Computed values

a learned potential, which relaxed it where DFT didn't run on SrCdAs (C2/m, #12) finished: volume, as a learned potential alone relaxes it = 25.57 Å³ per atom, formation energy, as a learned potential alone relaxes it = -0.840 eV per atom, energy above rivals, as a learned potential alone relaxes it = 79 meV per atom